In4GaAs5 in R3m, (11-20) surface, 6.4 Å film | WC | conduction band minimum below the vacuum level: 4.52 eV
SnPtS$_2$Se$_2$ in P2/m, 2D form, 2 layers | rev-vdW-DF2 | conduction band minimum below the vacuum level: 4.96 eV